Within r2SCAN+rVV10, NdNiBN in P4/nmm is found to have a volume of 12 Å³/atom.
intermetallic PtAg in P4/mmm, tetragonal was studied in r2SCAN, where its volume equals 16 Å³/atom.
Within r2SCAN, intermetallic NpAl3 in Pm-3m, cubic is found to have a mean energy of a set of vacancies of 1.76 eV.
the zirconium nickel tin germanide Zr4Ni4SnGe3 in P-43m, cubic was studied in HSE06, where its theoretical band gap equals 0.8 eV.